Q: What does r²SCAN give for a Pd-on-Cu substitution (PdCu) in orthorhombic Cu2CaO3 (#59) (1-in-16 replacement)?
A: The average of the 4 shortest interatomic distances from the doping site is 2.046 angstrom and the volumetric strain based on volume per atom is 0.666 %.

Q: What does GGA-PBEsol give for a neutral Rb self-interstitial (Rb_i) in cubic CdLiRb2F6 (#225) (simulation box of 40 atoms) (remark: doubtful: the average over energy may be far from the value at the Fermi level itself, and can even change the other way)?
A: The mean density of states in a window of roughly ±0.4 eV centred on E_F is 0.549 states/eV per atom.